Computed values

Within r2SCAN, the titanium tantalum niobium nitride TiTaNb2N4 [P3m1] (biaxial ε_∥ = -3%, (0001) plane) is found to have an out-of-plane strain normal to (0001) of 1.442 %.

Within PBEsol, the lithium calcium magnesium silicide Li4CaMgSi2 [R3m] (biaxial ε_∥ = +1%, (0001) plane) is found to have an out-of-plane strain normal to (0001) of -3.553 %.

Within PBEsol, Au4Ag5Sn3 [P3m1] (-2.4% biaxial strain in the (0001) plane) is found to have an out-of-plane strain normal to (0001) of 2.836 %.

Within PBE+D3(BJ), beta-gallium(II) sulfide (biaxial ε_∥ = -2.25%, (0001) plane) is found to have an out-of-plane strain normal to (0001) of 1.041 %.

Ge7Si3 [R3m] (-1.5% biaxial strain in the (0001) plane) was studied in PBEsol, where its out-of-plane strain normal to (0001) equals 0.644 %.

the tantalum tungsten sulfide TaWS4 [P-3m1] (biaxial ε_∥ = +2.4%, (0001) plane) was studied in PBE+D3(BJ), where its out-of-plane strain normal to (0001) equals -0.624 %.

Within PBEsol, intermetallic IrRhCu6 [P-6m2] (biaxial ε_∥ = +0.8%, (0001) plane) is found to have an out-of-plane strain normal to (0001) of -0.612 %.

Within rev-vdW-DF2, GeSi5C5Sn [P3m1] (biaxial ε_∥ = -2.4%, (0001) plane) is found to have an out-of-plane strain normal to (0001) of 0.330 %.

InGaPAs [R3m] (biaxial ε_∥ = -0.75%, (0001) plane) was studied in LDA, where its out-of-plane strain normal to (0001) equals 0.413 %.

L11 PtCu [R-3m] (biaxial ε_∥ = -1%, (0001) plane) was studied in PBE, where its out-of-plane strain normal to (0001) equals 0.803 %.

Within PBE, the indium gallium tungsten oxide In3Ga3WO12 [R3] (biaxial ε_∥ = +2%, (0001) plane) is found to have an out-of-plane strain normal to (0001) of -1.726 %.

Within PBE, In4P2AsSb [R3m] (biaxial ε_∥ = +0.8%, (0001) plane) is found to have an out-of-plane strain normal to (0001) of -0.442 %.

ferroelectric LiNbO3 [R3c] (+3% biaxial strain in the (0001) plane) was studied in LDA, where its out-of-plane strain normal to (0001) equals -1.760 %.

SbBN2 [R3m] (biaxial ε_∥ = -0.8%, (0001) plane) was studied in PBEsol, where its out-of-plane strain normal to (0001) equals 0.127 %.

delta-molybdenum mononitride [P6_3mc] (biaxial ε_∥ = -2%, (0001) plane) was studied in PBE, where its out-of-plane strain normal to (0001) equals 1.224 %.

Within LDA, MoC [P3m1] (+1.5% biaxial strain in the (0001) plane) is found to have an out-of-plane strain normal to (0001) of -1.281 %.